Simulation summary

| Compound | Space group | Case | Theory | Valence band maximum below the vacuum level [eV] |
|---|---|---|---|---|
| AlYSe3 | Pm | (20-1)-oriented surface, terminated by Se (out of AlSe2) over Se and Y, from the bulk band edges | HSE | 5.63 |
| MoNaKO2F4 | P4/nmm | (111)-oriented surface, terminated by O over MoF3, from the bulk band edges | HSE | 8.14 |
| Be2SeS | I-42d | (102)-oriented surface, terminated by Be2SeS over Be2SeS, from the bulk band edges | r²SCAN | 6.41 |
| Be3N2 | P6_3/mmc | (10-11)-oriented surface, terminated by half a plane of N over 2 Be, from the bulk band edges | r²SCAN | 5.14 |